DFT results

SrCu3Si [#74] was studied in DFT (r2SCAN), where its resistivity times mean free path along worst axis equals 23.2 ×10⁻¹⁶ Ω m². Zr4NiGa3 [#25] was studied in DFT (r2SCAN), where its resistivity times mean free path along worst axis equals 34.1 ×10⁻¹⁶ Ω m². Within DFT (r2SCAN), Hf3PtCu2Zn3 [#189] is found to have a resistivity times mean free path along worst axis of 36.5 ×10⁻¹⁶ Ω m². Ba2Co2As2N [#2] was studied in DFT (r2SCAN), where its resistivity times mean free path along worst axis equals 87.8 ×10⁻¹⁶ Ω m². Within DFT (r2SCAN), VPd4Ag [#47] is found to have a resistivity times mean free path along worst axis of 19.5 ×10⁻¹⁶ Ω m². Hf3CoPd2Al3 [P-62m] was studied in DFT (r2SCAN), where its resistivity times mean free path along worst axis equals 43.1 ×10⁻¹⁶ Ω m². Mg12InSn3 [#123] was studied in DFT (r2SCAN), where its resistivity times mean free path along worst axis equals 14.9 ×10⁻¹⁶ Ω m². Ni2AuIn [#123] was studied in DFT (r2SCAN), where its resistivity times mean free path along worst axis equals 25.3 ×10⁻¹⁶ Ω m².